Calculated properties

[r²SCAN with semicore states] amorphous In-Ga-Zn oxide (In:Ga:Zn = 2:3:1), O atom (bonded to 1 In, 1 Ga and 1 Zn at 1.90 to 2.09 Å), defect-free, quenched sample 6 (remark: such values missed their lab check; a learned potential made the glass): ¹⁷O quadrupolar coupling constant C_Q = 3.73 MHz
[DFT-r2SCAN] added Mo atom in a-SiCN:H (H content 21 at.%), in charge state 0, mean value across supercells (remark: the glass is a bond-switching model): Bader net charge qB of Mo at the top of the migration barrier = 1.18 e, net spin moment at the migration saddle point = 1 μB, d_min(Mo–X), X = any atom, migration saddle point = 1.81 Å, strain energy of the glass at the transition state of migration = 3.70 eV
[harmonic transition-state theory on rev-vdW-DF2] (CH₃)₂NNH₂* → CH₃N(CH₂)NH₂* + H* on Mo(110) precovered with 2.7 CH₂CHCH₂/nm², surface cell area 1.12 nm² (remark: this method missed its lab check on clean surfaces' barriers; may be too fast, as any rise to the separated fragments isn't counted): log10(kf/s⁻¹) at 200 °C = 8.9, log10(kf/s⁻¹) at 300 °C = 9.4, log10(kf/s⁻¹) at 400 °C = 9.7
[RPBE] Ti substituting for Al at the coincidence interface of NiAl(110) with Si-terminated 3C-SiC(111), one solute atom per 1.16 nm², matched at 10:14 surface cells, rotated by 10.9°, SiC strained by 1.4% and -0.6% (remark: the same calculation in r2SCAN missed its lab check; an idealized interface, with no sites tried inside the SiC; includes a transfer of charge that parted faces wouldn't have): Rice-Wang change in cleavage work per impurity atom (negative when embrittling), impurity left on the SiC side of the cleaved interface = 1.86 eV